Simulation summary

Crystal & System & Theory & Remark & Result \\
\hline
pristine Ir(111) surface & reaction TiCl4 → TiCl3* + Cl* (dissociative adsorption), periodic surface cell, 1.02 nm² & transition-state theory on r²SCAN+rVV10 & this method missed its lab check on barriers; a lower path may exist & log10(k/s⁻¹) from the adsorbed state at 100 °C 8.5; log10(k/s⁻¹) from the adsorbed state at 200 °C 9.4; log10(k/s⁻¹) from the adsorbed state at 300 °C 10.1; log10(k/s⁻¹) from the adsorbed state at 400 °C 10.5 \\
clean Si(001)-(2×1) under +1.5% biaxial strain & reaction Ge2H6(g) → GeH3* + GeH3* (dissociative adsorption; the two halves go to facing atoms of two dimer rows) at whichever two nearby dimer atoms give the lowest path (bare Si and bare Si), periodic surface cell, 2.44 nm² & transition-state theory on rev-vdW-DF2//r²SCAN+rVV10 & r2SCAN+rVV10 missed its lab check on barriers; a barrierless path may exist; a spin crossing wasn't calculated; the path was followed in a higher electronic state & log10(k/s⁻¹) from the adsorbed state at 800 °C 9.9; log10(k/s⁻¹) from the adsorbed state at 1000 °C 10.4 \\
α-cristobalite SiO2(101) with 4.9 single silanols per nm² & reaction Ta-O-H* + LaCp3 → Ta-O-La(C5H5)2* + CpH (next cycle's ligand exchange; following O-H* + TaCl5 → O-TaCl4* + HCl and then O-TaCl4* + H2O → O-TaCl3(OH)* + HCl and then O-TaCl3(OH)* + H2O → O-TaCl2(OH)2* + HCl and then O-TaCl2(OH)2* + H2O → O-TaCl(OH)3* + HCl and then O-TaCl(OH)3* + H2O → O-Ta(OH)4* + HCl; the grafted Ta is bonded to one O and one OH of the surface), 1.63 nm² cell & transition-state theory on r²SCAN+rVV10 & this method missed its lab check on barriers; the products lie above the transition state & log10(k/s⁻¹) from the adsorbed state at 100 °C 9.4; log10(k/s⁻¹) from the adsorbed state at 200 °C 10.0; log10(k/s⁻¹) from the adsorbed state at 300 °C 10.3; log10(k/s⁻¹) from the adsorbed state at 400 °C 10.6 \\
otherwise bare Si(001) 2×1 surface whose outermost layer is Ge & reaction CH2CH(CH3)2* → H* + CH2C(CH3)2(g) (β-hydride elimination; the group's β H atom goes to a surface Ge atom that is two bonds from its site) at the two atoms of one dimer (Ge-CH2CH(CH3)2 and Ge-H), slab area 2.36 nm² per cell & transition-state theory on r²SCAN+rVV10 & not checked against measurements; a state with two lone dangling bonds may have a lower, spin-polarized form; the products lie above the transition state & common logarithm of the barrier-crossing rate coefficient in s⁻¹ at 400 °C 4.3; common logarithm of the barrier-crossing rate coefficient in s⁻¹ at 600 °C 6.4; common logarithm of the barrier-crossing rate coefficient in s⁻¹ at 800 °C 7.8; common logarithm of the barrier-crossing rate coefficient in s⁻¹ at 1000 °C 8.7 \\
β-Si3N4(0001) with 6.0 NH2 and 6.0 NH per nm² & reaction N-H* + SnMe4 → N-SnMe3* + CH4 (first ligand exchange), 1.50 nm² cell & transition-state theory on rev-vdW-DF2//r²SCAN+rVV10 & r2SCAN+rVV10 missed its lab check on barriers & log10(k/s⁻¹) from the adsorbed state at 100 °C -11.8; log10(k/s⁻¹) from the adsorbed state at 200 °C -7.0; log10(k/s⁻¹) from the adsorbed state at 300 °C -3.8; log10(k/s⁻¹) from the adsorbed state at 400 °C -1.6 \\
TiN(100) clean surface & reaction AlMe2* → AlMe* + Me* (further dissociation; following AlMe3 → AlMe2* + Me*; the grafted Al is bonded to one N of the surface), periodic surface cell, 1.16 nm² & transition-state theory on RPBE//r²SCAN+rVV10 & not checked against measurements; its electronic state is in doubt; the saddle may be that of another motion & base-10 logarithm of the barrier-crossing rate constant in s⁻¹ at 100 °C -5.0; base-10 logarithm of the barrier-crossing rate constant in s⁻¹ at 200 °C -1.2; base-10 logarithm of the barrier-crossing rate constant in s⁻¹ at 300 °C 1.2; base-10 logarithm of the barrier-crossing rate constant in s⁻¹ at 400 °C 3.0 \\
pristine GaN(10-10) & etch step *NH2 + *NH → *N + NH3(g) (NH3 forming from NH2 and a neighbouring NH; once the site has reacted with 3 HBr), supercell cross-section 0.99 nm² & transition-state theory on r²SCAN+rVV10 & not checked against measurements; the initial surface may have a lower form; the products lie above the transition state & log₁₀[k(25 °C)/s⁻¹] for the barrier-crossing step -38.6; log₁₀[k(250 °C)/s⁻¹] for the barrier-crossing step -16.0; log₁₀[k(600 °C)/s⁻¹] for the barrier-crossing step -4.0 \\
(-111) surface of monoclinic HfO2, hydroxylated with 2.3 terminal and 2.3 bridging OH per nm² & reaction O-H* + O-AlMe2* → (O)2AlMe* + CH4 (later ligand exchange; following O-H* + AlMe3 → O-AlMe2* + CH4; the grafted Al is bonded to one O and one OH of the surface), slab area 1.31 nm² per cell & transition-state theory on RPBE//r²SCAN+rVV10 & r2SCAN+rVV10 missed its lab check on barriers & common logarithm of the barrier-crossing rate coefficient in s⁻¹ at 100 °C -1.4; common logarithm of the barrier-crossing rate coefficient in s⁻¹ at 200 °C 1.8; common logarithm of the barrier-crossing rate coefficient in s⁻¹ at 300 °C 3.8; common logarithm of the barrier-crossing rate coefficient in s⁻¹ at 400 °C 5.3 \\